| compound | space group | case | functional | total spin-up minus spin-down population of the H atoms [electrons] | total spin-up minus spin-down population of the Hf atoms [electrons] | total spin-up minus spin-down population of the O atoms [electrons] | total spin-up minus spin-down population of the Sc atoms [electrons] | total spin-up minus spin-down population of the Zr atoms [electrons] |
|---|---|---|---|---|---|---|---|---|
| HfZrO4 | Pc | Sc on Hf's site next to interstitial H, polar orthorhombic phase, Hf and Zr in alternate (001) planes, charge +1, spin 1/2, about C1 symmetry | PBEsol on HSE06 geometries | 0.00 | -0.01 | 1.04 | -0.01 | -0.02 |